Simulation summary

With PBEsol + Boltzmann transport with a constant mean free path, we obtain for TaS3 (space group C2/m) (r2SCAN structure, axes b < c < a) (remark: the same calculation in r2SCAN missed its lab check; without dispersion, so weakly bound layers or chains may lie too far apart; the mean Hall coefficient's sign depends on the scattering that is assumed; may not be converged; so anisotropic that a polycrystal's value can lie far from the mean; numerically unsure, as it hardly conducts in one direction) an apparent carrier density from the size of the mean Hall coefficient at 295 K of 0.603 ×10²² cm⁻³.